CsErSiS4 (P2_12_12_1, orthorhombic), 300 K by r2SCAN+rVV10 → median heat-carrier speed in the most thermally conductive direction 1.2 km s⁻¹, median τ_ph (heat carriers, highest-κ direction) 7.9 ps
Cu2CrSe4 (I-42m, tetragonal), 300 K by r2SCAN+rVV10 → median heat-carrier speed in the most thermally conductive direction 1.4 km s⁻¹, median τ_ph (heat carriers, highest-κ direction) 21 ps
CsFe2S3 (Cmcm, orthorhombic), 300 K by r2SCAN+rVV10 → median heat-carrier speed in the most thermally conductive direction 2.2 km s⁻¹, median τ_ph (heat carriers, highest-κ direction) 4.4 ps
tantalum(V) oxide (C2/m, monoclinic), 600 K by r2SCAN → median heat-carrier speed in the most thermally conductive direction 4.5 km s⁻¹, median τ_ph (heat carriers, highest-κ direction) 0.91 ps
CoMn2Ti2S8 (C2/m, monoclinic), 300 K by r2SCAN → median group velocity v_g of the heat carriers in the most thermally resistive direction 2.1 km s⁻¹, median relaxation time τ of the heat carriers in the most thermally resistive direction 6.7 ps
CaAgAsO4 (Cmcm, orthorhombic), 300 K by r2SCAN → median heat-carrier speed in the most thermally conductive direction 2.4 km s⁻¹, median τ_ph (heat carriers, highest-κ direction) 2.5 ps
Mg2Sn3O8 (C2/m, monoclinic), 300 K by r2SCAN → median group velocity v_g of the heat carriers in the most thermally resistive direction 2.7 km s⁻¹, median relaxation time τ of the heat carriers in the most thermally resistive direction 49 ps
palladium(IV) oxide (R-3m, rhombohedral), 600 K by r2SCAN+rVV10 → median heat-carrier speed in the most thermally conductive direction 4.1 km s⁻¹, median τ_ph (heat carriers, highest-κ direction) 15 ps
rhombohedral yttrium oxide chloride, 600 K by r2SCAN+rVV10 → median heat-carrier speed in the most thermally conductive direction 2.7 km s⁻¹, median τ_ph (heat carriers, highest-κ direction) 6.3 ps
AuAsO2 (C2, monoclinic), 300 K by r2SCAN+rVV10 → median group velocity v_g of the heat carriers in the most thermally resistive direction 0.97 km s⁻¹, median relaxation time τ of the heat carriers in the most thermally resistive direction 12 ps
manganese thiophosphate (C2/m, monoclinic), 300 K by r2SCAN+rVV10 → median heat-carrier speed in the most thermally conductive direction 3.0 km s⁻¹, median τ_ph (heat carriers, highest-κ direction) 14 ps
Gd3WO6Cl3 (P6_3/m, hexagonal), 300 K by r2SCAN → median heat-carrier speed in the most thermally conductive direction 2.0 km s⁻¹, median τ_ph (heat carriers, highest-κ direction) 4.4 ps
PtSnS4 (P2/m, monoclinic), 300 K by r2SCAN+rVV10 → median heat-carrier speed in the most thermally conductive direction 2.8 km s⁻¹, median τ_ph (heat carriers, highest-κ direction) 28 ps
RbZnBP2O8 (P-1, triclinic), 300 K by r2SCAN → median heat-carrier speed in the most thermally conductive direction 1.6 km s⁻¹, median τ_ph (heat carriers, highest-κ direction) 2.8 ps
BaSi(BO3)2 (R-3, rhombohedral), 300 K by r2SCAN → median heat-carrier speed in the most thermally conductive direction 3.0 km s⁻¹, median τ_ph (heat carriers, highest-κ direction) 3.2 ps
SrCaZnP2 (Cmc21), at 300 K by r2SCAN → median group velocity v_g of the heat carriers in the most thermally resistive direction 1.8 km s⁻¹, median relaxation time τ of the heat carriers in the most thermally resistive direction 11 ps
Sr2ZnSbP (P2_1/m, monoclinic), 600 K by r2SCAN+rVV10 → median heat-carrier speed in the most thermally conductive direction 1.6 km s⁻¹, median τ_ph (heat carriers, highest-κ direction) 3.9 ps
CrB-type YGe, 600 K by r2SCAN → median heat-carrier speed in the most thermally conductive direction 1.9 km s⁻¹, median τ_ph (heat carriers, highest-κ direction) 6.2 ps
Ba2CaGa2As4 (C2/m), at 600 K by r2SCAN+rVV10 → median group velocity v_g of the heat carriers in the most thermally resistive direction 1.4 km s⁻¹, median relaxation time τ of the heat carriers in the most thermally resistive direction 6.5 ps
Mg2FeO4 (Cmmm), at 300 K by r2SCAN+U → median heat-carrier speed in the most thermally conductive direction 3.9 km s⁻¹, median τ_ph (heat carriers, highest-κ direction) 4.6 ps
Gd5As2O10I (C2/m, monoclinic), 300 K by r2SCAN → median group velocity v_g of the heat carriers in the most thermally resistive direction 1.5 km s⁻¹, median relaxation time τ of the heat carriers in the most thermally resistive direction 8.4 ps
brownmillerite-type Sr2MnAlO5, 300 K by r2SCAN+U → median group velocity v_g of the heat carriers in the most thermally resistive direction 2.5 km s⁻¹, median relaxation time τ of the heat carriers in the most thermally resistive direction 6.8 ps
V3S4 (P63/m), at 300 K by r2SCAN → median heat-carrier speed in the most thermally conductive direction 2.5 km s⁻¹, median τ_ph (heat carriers, highest-κ direction) 13 ps
HgCdO2 (C2/m, monoclinic), 600 K by r2SCAN → median group velocity v_g of the heat carriers in the most thermally resistive direction 1.3 km s⁻¹, median relaxation time τ of the heat carriers in the most thermally resistive direction 11 ps